| formula | space group | functional | cell volume per atom [Å³/atom] |
|---|---|---|---|
| ordered PtGe0.5Si0.5 | #11 | DFT (r2SCAN) | 15.8 |
| HfZrOsSn2 | #107 | DFT (r2SCAN) | 21.9 |
| MgBeSi2P4 | I-4 | hybrid DFT (HSE06) | 18.7 |
| Sn3O4F4 | #14 | r²SCAN+rVV10 | 12.5 |